First-principles data

* CdBi2PbO6 (R3), N substituting for O (site 1 of 2), 1 in 24: DFT-HSE06 (remark: doubtful: the cells may differ in a second way, such as a distortion that only some of them made, so their differences needn't come from the stated change) computed widest gap near the Fermi level 1.978 eV, computed gap between filled and empty levels 1.978 eV
* CuSn2 (Fm-3m, #225), (111) surface, 7.4 Å slab: HSEsol (remark: doubtful) density of states within about 0.2 eV of the Fermi level 0.287 states/eV per atom
* KCuS (Pnma, #62), I-for-S substitution (I_{S}), 1 in every 8 substituted: DFT (LDA) (remark: doubtful: it includes the strain energy of another functional's geometry) substitution energy 1.8 eV
* SrRuAgP (P4/nmm), (100) surface, 6.0 Å film: mBEEF density of states within about 0.2 eV of the Fermi level 0.526 states/eV per atom
* InTe (R-3m), sheet, 3 layers: rVV10 mean electron effective mass 0.10 electron masses
* GaAl2BP4 (P3m1, #156), (11-20) surface, 9.2 Å slab: DFT-PBEsol ionization potential 5.2 eV
* TiMnS4 (P2/m), sheet, 1 layer: rVV10 cleavage energy 0.4 J/m²
* CsVSe3 (C222_1, #20), (110) surface, 6.5 Å slab: MACE-MPA-0+D3(BJ) (machine-learned potential) (remark: doubtful) surface energy 0.3 J/m²
* ordered Ta0.5Nb0.5N (P321, #150), As-for-N substitution (As_{N}) (next to 2 Nb and 3 Ta), 1 in every 18 substituted: r2SCAN+SOC (remark: doubtful: it includes the strain energy of another functional's geometry) substitution energy 5.8 eV
* AsOF (Pna21), neutral F vacancy, 24-atom cell: r2SCAN+D3(BJ) mean outward shift of the defect site's first shell of neighbours -0.161 Å, largest shift of a host atom 0.270 Å
* HfW3N2 (P4mm, #99), Bi-for-W substitution (Bi_{W}) (site 3 of 3), 4.17% Bi-doped: DFT-HSE06 density of states within about 0.4 eV of the Fermi level 0.212 states/eV per atom
* orthorhombic MgSiO3 perovskite, Na-for-Mg substitution (Na_{Mg}), 1 in every 8 substituted: DFT (LDA) (remark: doubtful: the moment doesn't fit the electron count, so bands are partly filled on this k-mesh) net spin moment of the cell 0.666 μB, largest spin moment on one atom 0.054 μB